Formula & Space group & Case & Theory & Remark & Result \\
\hline
Fe$_{2}$Pd & Fd$\bar{3}$m & - & DFT-PBEsol & - & frequency of the lowest Γ-point optical mode (negative values denote imaginary frequencies) 143.5 cm^-1 \\
Li$_{3}$UO$_{4}$ & I4/mmm & +3% uniaxial strain along [100] & PBEsol+U & doubtful & frequency of the lowest Γ-point optical mode (negative values denote imaginary frequencies) 102.4 cm^-1 \\
SrGeV$_{2}$O$_{8}$ & P$\bar{3}$ & - & PET-OMat-S (machine-learned potential) & without LO-TO splitting & maximum zone-center phonon frequency (no LO-TO splitting) 952 cm^-1 \\
HfAu2In & P4/mmm & - & AM05 & - & density of electronic states g(E) within roughly 0.2 eV on either side of the Fermi level 0.659 states/eV per atom; mean Fermi velocity ⟨v$_{F}$⟩ 5.067 10⁵ m/s \\
LiRhS$_{2}$ & P$\bar{3}$m1 & - & DFT-PBEsol & doubtful & one-third of the trace of the high-frequency dielectric tensor 14.66; mean long-wavelength refractive index 3.829 \\
ScAg3As2O8 & C2/m & +3% uniaxial strain along [010] & DFT-HSE06 & - & theoretical lowest direct band-gap energy E$_{dir}$ 2.868 eV \\
Cd4SSe3 & R3m & - & r²SCAN+D3(BJ) & - & theoretical band-gap energy 1.10 eV \\
Ba$_{2}$SrIn & P4/mmm & - & rev-vdW-DF2 & - & mean atomic volume 47.9 Å3/atom \\
BaMgOS & P6$_{3}$mc & - & PBEsol+D3(BJ) & - & elastic constant C$_{13}$ 48.34 GPa; elastic constant C$_{33}$ 78.41 GPa; elastic constant C$_{44}$ 34.67 GPa; VRH Poisson's ratio 0.319; longitudinal sound speed in the polycrystalline material 4.941 km/s; isotropic aggregate V$_{S}$ 2.549 km/s \\
Nb$_{3}$Au$_{2}$ & I4/mmm & +3% uniaxial strain along [100] & DFT-PBEsol & - & theoretical band-gap energy 0.00 eV \\
Sc2ZrZn & P4/mmm & - & DFT-r2SCAN & without LO-TO splitting & maximum zone-center phonon frequency (no LO-TO splitting) 196 cm^-1 \\
Mn$_{2}$FePt$_{9}$ & P$\bar{3}$m1 & - & DFT-PBEsol & - & formation energy from the elements -0.27 eV/atom \\